Calculated properties

formula; space group; theory; ΔEf [eV atom⁻¹]
CdHgZnSe3; P3m1, trigonal; PET-OMat-S+D3(BJ) (machine-learned potential); -0.43